Simulation summary

rutile ZnF2 (P42/mnm), -1.5% uniaxial strain along [001] by PBE+D3 -> E(ε) − E(0) 0.993 meV/atom, uniaxial stress σ (positive in tension) -1.747 GPa
GeTi3O8 (R3m), +3.6% biaxial strain in the (0001) plane, other dimensions held by PET-OMAD-S (machine-learned potential) -> E(ε) − E(0) 37.17 meV/atom, mean in-plane stress (negative in compression) 6.634 GPa